DFT results

Within HSE06 + transition-state theory with r²SCAN prefactors, an O vacancy holding two H in amorphous In2O3 (mean value over the sites) (remark: a learned potential made the glass; not checked against measurements; in r2SCAN it would probably ionise first at some sites) is found to have a log₁₀ Γ (Γ in s⁻¹), minimum-barrier H hop between metal sites, charge 0, T = 100 °C of 3.5, a log₁₀ Γ (Γ in s⁻¹), minimum-barrier H hop between metal sites, charge 0, T = 250 °C of 6.2 and a log₁₀ Γ (Γ in s⁻¹), minimum-barrier H hop between metal sites, charge 0, T = 400 °C of 7.6.